Computed values

According to LAK on r2SCAN geometries, a metal with a share of the trapped electrons at an O vacancy (charge 0) in amorphous indium-zinc oxide (1:1 In:Zn) (remark: such values missed their lab check; a learned potential made the glass; some sites may ionize in a larger cell; some sites include a lasting rearrangement of the glass) has an average magnitude of C_Q(⁶⁷Zn) over 10 such Zn sites of 26.9 MHz, a min abs(C_Q) of ⁶⁷Zn over 10 sites where the atom is Zn of 4.2 MHz, a ⁶⁷Zn C_Q magnitude (max of 10 Zn sites) of 55.8 MHz and a standard deviation (1σ) of the magnitude of the ⁶⁷Zn quadrupolar coupling constant C_Q over 10 Zn sites of 16.4 MHz.